Calculated properties

At the DFT (r2SCAN) level, a F–vacancy defect pair (FO–VAl) in corundum (Al2O3) (energetically preferred configuration in each charge state) (remark: the supercell may bias an open shell's anisotropy; not checked against measurements) shows a formation energy sensitivity to equibiaxial tensile strain in the (001) plane for the defect with charge 0, ∂E_form/∂ε of -53 meV/%, a minimum ∂E_form/∂ε over orientations, uniaxial tension along [100] with lateral relaxation, charge state 0 of -34 meV/% and a dE_f/dε for uniaxial stress ∥ [100] (ε > 0 in tension, q = 0, max. over orientations) of -4 meV/%.
According to hybrid DFT (HSE06), Mo on the Hf site (MoHf) in m-HfO2 (energetically preferred configuration in each charge state) (remark: the supercell may bias an open shell's anisotropy; not checked against measurements) has a change in formation energy per unit tensile biaxial strain in the (001) plane for charge state +1 with the Fermi level at the valence band maximum of 126 meV/% and a strain derivative of the defect formation energy under uniaxial tension along [100], charge state +1, Fermi level at the VBM of 67 meV/%.
According to hybrid DFT (HSE06), Hg on the Mg site (HgMg) in rock-salt MgO (energetically preferred configuration in each charge state) (remark: the supercell may bias an open shell's anisotropy; not checked against measurements) has a minimum dE_f/dε over defect orientations for biaxial tensile strain in the (001) plane, q = +1, EF at the VBM of -189 meV/%, a maximum dE_f/dε over defect orientations for biaxial tensile strain in the (001) plane, q = +1, EF at the VBM of -79 meV/%, a rate of change of the formation energy with uniaxial-stress tensile strain along [110], q = +1, Fermi energy at the valence band edge, lowest value over orientations of -90 meV/% and a max ∂E_form/∂ε for [110] uniaxial stress, tension positive, maximum taken over orientations, charge state q = +1, εF = VBM of -38 meV/%.
At the hybrid DFT (HSE06) level, a vacant Ga site (VGa) in monoclinic InGaZnO4 [P2/m] (ordered-cation model, ground-state structure for each q) (remark: a doubtful state; the supercell may bias an open shell's anisotropy; not checked against measurements) shows a formation energy sensitivity to equibiaxial tensile strain in the (001) plane for the defect with charge 0, ∂E_form/∂ε of -147 meV/% and a ∂E_form/∂ε for [100] uniaxial loading with free lateral relaxation, tensile strain positive, charge 0 of -52 meV/%.
At the hybrid DFT (HSE06) level, a F–H defect pair (F_i–H_i) in quartz (SiO2) [P3_221] (energetically preferred configuration in each charge state) (remark: the supercell may bias an open shell's anisotropy; not checked against measurements) shows a change in formation energy per unit tensile biaxial strain in the (001) plane for charge state +1 with the Fermi level at the valence band maximum of 13 meV/%, a rate of change of the formation energy with uniaxial-stress tensile strain along [100], q = +1, Fermi energy at the valence band edge, lowest value over orientations of -19 meV/% and a max ∂E_form/∂ε for [100] uniaxial stress, tension positive, maximum taken over orientations, charge state q = +1, εF = VBM of 20 meV/%.
According to DFT (r2SCAN), Re on the Ga site (ReGa) in beta-Ga2O3 (energetically preferred configuration in each charge state) (remark: the supercell may bias an open shell's anisotropy; not checked against measurements) has a change in formation energy per unit tensile biaxial strain in the (001) plane for charge state +1 with the Fermi level at the valence band maximum of -78 meV/% and a strain derivative of the defect formation energy under uniaxial tension along [100], charge state +1, Fermi level at the VBM of -6 meV/%.
At the DFT (r2SCAN) level, Y on the Si site (YSi) in β-Si3N4 (energetically preferred configuration in each charge state) (remark: the supercell may bias an open shell's anisotropy; not checked against measurements) shows a change in formation energy per unit tensile biaxial strain in the (001) plane for charge state +1 with the Fermi level at the valence band maximum of -342 meV/%, a rate of change of the formation energy with uniaxial-stress tensile strain along [100], q = +1, Fermi energy at the valence band edge, lowest value over orientations of -272 meV/% and a max ∂E_form/∂ε for [100] uniaxial stress, tension positive, maximum taken over orientations, charge state q = +1, εF = VBM of 78 meV/%.